amorphous Hf70La23Y7 oxynitride with 43% N by r2SCAN+rVV10 (remark: a learned potential made the glass) -> harmonic specific heat at 500 K 0.306 kJ/(kg K), harmonic specific heat at 600 K 0.315 kJ/(kg K)
glassy Al2O3–Y2O3 (79 mol% Al2O3, 21 mol% Y2O3) by r2SCAN+rVV10 (remark: a learned potential made the glass) -> harmonic specific heat at 100 K 0.213 kJ/(kg K), harmonic specific heat at 150 K 0.357 kJ/(kg K), harmonic specific heat at 200 K 0.480 kJ/(kg K), harmonic specific heat at 250 K 0.580 kJ/(kg K), harmonic specific heat at 300 K 0.658 kJ/(kg K), harmonic specific heat at 400 K 0.764 kJ/(kg K)
amorphous Zn55In16Sn15Si14 oxide by r2SCAN+rVV10 (remark: a learned potential made the glass) -> harmonic specific heat at 100 K 0.206 kJ/(kg K), harmonic specific heat at 150 K 0.296 kJ/(kg K), harmonic specific heat at 200 K 0.366 kJ/(kg K), harmonic specific heat at 250 K 0.418 kJ/(kg K), harmonic specific heat at 300 K 0.456 kJ/(kg K), harmonic specific heat at 400 K 0.507 kJ/(kg K)
glassy Si0.69B0.31O0.828N0.678 by r2SCAN+rVV10 (remark: a learned potential made the glass) -> harmonic specific heat at 500 K 1.03 kJ/(kg K), harmonic specific heat at 600 K 1.11 kJ/(kg K)
amorphous Ni63Si28Cu9 by DFT-r2SCAN (remark: a learned potential made the glass; some cells are partly ordered) -> harmonic specific heat at 500 K 0.473 kJ/(kg K), harmonic specific heat at 600 K 0.479 kJ/(kg K)
amorphous Fe64Ta20Si16 by DFT-r2SCAN (remark: a learned potential made the glass; some cells are partly ordered) -> harmonic specific heat at 500 K 0.315 kJ/(kg K), harmonic specific heat at 600 K 0.319 kJ/(kg K)
glassy (Ta2O5)0.25(SiO2)0.395(ZrO2)0.289(Y2O3)0.066 by r2SCAN+rVV10 (remark: a learned potential made the glass) -> harmonic specific heat at 500 K 0.477 kJ/(kg K), harmonic specific heat at 600 K 0.497 kJ/(kg K)
glassy In2O3–ZnO–SnO2 (35.1 mol% In2O3, 48.6 mol% ZnO, 16.2 mol% SnO2) by r2SCAN+rVV10 (remark: a learned potential made the glass) -> harmonic specific heat at 100 K 0.182 kJ/(kg K), harmonic specific heat at 150 K 0.262 kJ/(kg K), harmonic specific heat at 200 K 0.322 kJ/(kg K), harmonic specific heat at 250 K 0.365 kJ/(kg K), harmonic specific heat at 300 K 0.396 kJ/(kg K), harmonic specific heat at 400 K 0.433 kJ/(kg K)